DFT results

Calculations on diffusion of the Al vacancy along the Σ5 (210)[001] symmetric tilt grain boundary in CsCl-type NiAl with DFT-r2SCAN (remark: not checked against measurements) yield a segregation energy from the same defect in bulk NiAl (negative if bound) of -0.36 eV.